Calculated properties

In-Ga-Zn oxide (amorphous, 2:1:1 metal atomic ratio), Zn atom (bonded to 4 O; to 5 O without the defect; 2.11 Å from the defect) at an O vacancy (charge 0; the missing O was bonded to 3 In and 1 Zn; nearest metals In at 1.8 Å, In at 2.0 Å, Zn at 2.1 Å, In at 2.6 Å and Ga at 3.3 Å)
functional: r2SCAN
remark: not checked against measurements; a learned potential made the glass; with the core hole its sign may differ
initial-state Zn 1s core-level shift (CLS) from the mean Zn binding energy in the defect-free film: 0.61 eV
initial-state Zn 1s core-level binding energy shift relative to the same atom in the defect-free structure: 0.57 eV

amorphous InGaZnO4 with a low mass density of 4.75 g cm⁻³, Zn atom (bonded to 4 O; 2.80 Å from the defect) at an O vacancy (charge 0; the missing O was bonded to 2 In and 1 Zn; nearest metals In at 2.1 Å, In at 2.2 Å, Zn at 2.5 Å, Zn at 2.8 Å and Zn at 3.6 Å)
functional: r2SCAN
remark: not checked against measurements; a learned potential made the glass; with the core hole its sign may differ
initial-state Zn 1s core-level shift (CLS) from the mean Zn binding energy in the defect-free film: 0.32 eV
initial-state Zn 1s core-level binding energy shift relative to the same atom in the defect-free structure: -0.33 eV

In-Ga-Zn oxide (amorphous, 1:3:6 metal atomic ratio), Zn atom (bonded to 4 O; 2.06 Å from the defect) at an O vacancy (charge +2; the missing O was bonded to 1 Ga and 3 Zn; nearest metals Zn at 2.1 Å, Ga at 2.3 Å, Zn at 2.5 Å, Zn at 2.6 Å and Zn at 3.1 Å)
functional: r2SCAN
remark: not checked against measurements; a learned potential made the glass; includes a lasting rearrangement of the glass; without the cell's charged background, about 0.2 eV higher per unit of positive charge; with the core hole its sign may differ
initial-state Zn 1s core-level shift (CLS) from the mean Zn binding energy in the defect-free film: 0.14 eV
initial-state Zn 1s core-level binding energy shift relative to the same atom in the defect-free structure: -0.05 eV

amorphous In-Ga-Zn oxide (In:Ga:Zn = 1:1:2), Zn atom (bonded to 4 O; 3.95 Å from the defect) at interstitial H (charge +1; as a hydroxyl; nearest metals Zn at 2.3 Å, In at 2.6 Å, In at 2.8 Å, Ga at 2.8 Å and Zn at 3.3 Å)
functional: r2SCAN
remark: not checked against measurements; a learned potential made the glass; without the cell's charged background, about 0.2 eV higher per unit of positive charge; with the core hole its sign may differ
initial-state Zn 1s core-level shift (CLS) from the mean Zn binding energy in the defect-free film: -0.28 eV
initial-state Zn 1s core-level binding energy shift relative to the same atom in the defect-free structure: 0.02 eV

amorphous In-Ga-Zn oxide (In:Ga:Zn = 1:1:4), Zn atom (bonded to 4 O; 2.99 Å from the defect) at an O vacancy (charge 0; the missing O was bonded to 2 In and 2 Zn; nearest metals In at 1.8 Å, In at 2.2 Å, Zn at 2.4 Å, Zn at 3.0 Å and Zn at 3.4 Å)
functional: r2SCAN
remark: not checked against measurements; a learned potential made the glass; it may ionize in a larger cell; with the core hole its sign may differ
initial-state Zn 1s core-level shift (CLS) from the mean Zn binding energy in the defect-free film: 0.01 eV
initial-state Zn 1s core-level binding energy shift relative to the same atom in the defect-free structure: -0.04 eV

amorphous indium-zinc oxide (1:3 In:Zn), Zn atom (bonded to 4 O; 3.56 Å from the defect) at an O vacancy (charge +2; the missing O was bonded to 1 In and 3 Zn; nearest metals Zn at 1.9 Å, In at 2.6 Å, Zn at 2.7 Å, Zn at 2.7 Å and Zn at 3.1 Å)
functional: r2SCAN
remark: not checked against measurements; a learned potential made the glass; without the cell's charged background, about 0.2 eV higher per unit of positive charge; with the core hole its sign may differ
initial-state Zn 1s core-level shift (CLS) from the mean Zn binding energy in the defect-free film: -0.07 eV
initial-state Zn 1s core-level binding energy shift relative to the same atom in the defect-free structure: 0.08 eV

In-Ga-Zn oxide (amorphous, 5:1:6 metal atomic ratio), Zn atom (bonded to 4 O; 3.09 Å from the defect) at an O vacancy holding one H (charge -1; as H on metal; the missing O was bonded to 1 In and 3 Zn; nearest metals Zn at 1.6 Å, Zn at 1.8 Å, In at 2.0 Å, Zn at 2.2 Å and Zn at 3.1 Å)
functional: r2SCAN
remark: not checked against measurements; a learned potential made the glass; it may ionize in a larger cell; metals trap two of the electrons, and in HSE06 such forms are almost never as stable as charge +1; without the cell's charged background, about 0.2 eV higher per unit of positive charge; with the core hole its sign may differ
initial-state Zn 1s core-level shift (CLS) from the mean Zn binding energy in the defect-free film: -0.20 eV
initial-state Zn 1s core-level binding energy shift relative to the same atom in the defect-free structure: -0.09 eV

amorphous indium-zinc oxide (1:1 In:Zn), Zn atom (bonded to 4 O; 3.38 Å from the defect) at an O vacancy (charge +2; the missing O was bonded to 1 In and 3 Zn; nearest metals Zn at 2.0 Å, Zn at 2.2 Å, Zn at 2.5 Å, In at 2.6 Å and Zn at 3.4 Å)
functional: r2SCAN
remark: not checked against measurements; a learned potential made the glass; without the cell's charged background, about 0.2 eV higher per unit of positive charge; with the core hole its sign may differ
initial-state Zn 1s core-level shift (CLS) from the mean Zn binding energy in the defect-free film: 0.16 eV
initial-state Zn 1s core-level binding energy shift relative to the same atom in the defect-free structure: -0.05 eV

amorphous gallium-zinc oxide (1:1 Ga:Zn), Zn atom (bonded to 4 O and 1 H; to 4 O without the defect; 1.76 Å from the defect) at interstitial H (charge -1; as H on metal; nearest metals Zn at 1.7 Å, Zn at 1.8 Å, Ga at 2.5 Å, Zn at 3.1 Å and Ga at 3.3 Å)
functional: r2SCAN
remark: not checked against measurements; a learned potential made the glass; usually not the lowest form at this charge; without the cell's charged background, about 0.2 eV higher per unit of positive charge; with the core hole its sign may differ
initial-state Zn 1s core-level shift (CLS) from the mean Zn binding energy in the defect-free film: -0.23 eV
initial-state Zn 1s core-level binding energy shift relative to the same atom in the defect-free structure: -0.30 eV

amorphous Ga-Zn oxide (Ga:Zn = 2:1), Zn atom (bonded to 4 O; 2.41 Å from the defect) at interstitial H (charge -1; as a hydroxyl; nearest metals Ga at 2.4 Å, Zn at 2.4 Å, Ga at 2.7 Å, Ga at 2.9 Å and Ga at 2.9 Å)
functional: r2SCAN
remark: not checked against measurements; a learned potential made the glass; metals trap two of the electrons, and in HSE06 such forms are almost never as stable as charge +1; includes a lasting rearrangement of the glass; without the cell's charged background, about 0.2 eV higher per unit of positive charge; with the core hole its sign may differ
initial-state Zn 1s core-level shift (CLS) from the mean Zn binding energy in the defect-free film: 0.26 eV
initial-state Zn 1s core-level binding energy shift relative to the same atom in the defect-free structure: 0.55 eV

In-Ga-Zn oxide (amorphous, 2:1:2 metal atomic ratio), Zn atom (bonded to 4 O; to 5 O without the defect; 3.84 Å from the defect) at an O vacancy (charge 0; the missing O was bonded to 1 In and 2 Ga; nearest metals Ga at 1.6 Å, Ga at 1.6 Å, In at 2.7 Å, Ga at 3.2 Å and Zn at 3.3 Å)
functional: r2SCAN
remark: not checked against measurements; a learned potential made the glass; with the core hole its sign may differ
initial-state Zn 1s core-level shift (CLS) from the mean Zn binding energy in the defect-free film: -0.23 eV
initial-state Zn 1s core-level binding energy shift relative to the same atom in the defect-free structure: 0.08 eV

amorphous gallium-zinc oxide (1:2 Ga:Zn), Zn atom (bonded to 4 O; 3.10 Å from the defect) at interstitial H (charge -1; as H on metal; nearest metals Zn at 1.7 Å, Zn at 1.7 Å, Zn at 2.8 Å, Ga at 2.8 Å and Zn at 3.1 Å)
functional: r2SCAN
remark: not checked against measurements; a learned potential made the glass; usually not the lowest form at this charge; without the cell's charged background, about 0.2 eV higher per unit of positive charge; with the core hole its sign may differ
initial-state Zn 1s core-level shift (CLS) from the mean Zn binding energy in the defect-free film: -0.27 eV
initial-state Zn 1s core-level binding energy shift relative to the same atom in the defect-free structure: -0.02 eV

amorphous indium-zinc oxide (1:5 In:Zn), Zn atom (bonded to 4 O; 3.53 Å from the defect) at an O vacancy holding two H (charge 0; as two H on metals; the missing O was bonded to 1 In and 3 Zn; nearest metals Zn at 2.0 Å, Zn at 2.1 Å, In at 2.4 Å, Zn at 2.6 Å and Zn at 2.6 Å)
functional: r2SCAN
remark: not checked against measurements; a learned potential made the glass; with the core hole its sign may differ
initial-state Zn 1s core-level shift (CLS) from the mean Zn binding energy in the defect-free film: -0.16 eV
initial-state Zn 1s core-level binding energy shift relative to the same atom in the defect-free structure: 0.12 eV

amorphous In-Ga-Zn oxide (In:Ga:Zn = 5:1:3), Zn atom (bonded to 4 O; 3.39 Å from the defect) at an O vacancy (charge 0; the missing O was bonded to 1 Ga and 2 Zn; nearest metals Ga at 1.6 Å, Zn at 1.7 Å, Zn at 1.7 Å, Zn at 3.0 Å and Zn at 3.2 Å)
functional: r2SCAN
remark: not checked against measurements; a learned potential made the glass; with the core hole its sign may differ
initial-state Zn 1s core-level shift (CLS) from the mean Zn binding energy in the defect-free film: 0.12 eV
initial-state Zn 1s core-level binding energy shift relative to the same atom in the defect-free structure: -0.07 eV

In-Ga-Zn oxide (amorphous, 3:1:2 metal atomic ratio), Zn atom (bonded to 4 O; 2.86 Å from the defect) at an O vacancy (charge +2; the missing O was bonded to 1 In and 2 Zn; nearest metals Zn at 2.2 Å, In at 2.6 Å, Zn at 2.9 Å, Zn at 3.2 Å and In at 3.2 Å)
functional: r2SCAN
remark: not checked against measurements; a learned potential made the glass; without the cell's charged background, about 0.2 eV higher per unit of positive charge; with the core hole its sign may differ
initial-state Zn 1s core-level shift (CLS) from the mean Zn binding energy in the defect-free film: 0.31 eV
initial-state Zn 1s core-level binding energy shift relative to the same atom in the defect-free structure: 0.74 eV